Calculated properties

formula  system  theory  remark  E_B(C 1s) (E_F = 0, calibrated to one experimental line) [eV]
bare Pd(111)  C atom (bonded to H and 2 C, and to Pd of the surface) of intact adsorbed Ru(EtCp)2, coverage 0.95 per nm²  r2SCAN ΔSCF on r2SCAN+rVV10 geometries  its lab check passed, but had no case like this; partly dissociated, with a bond stretched by over 18%  283.84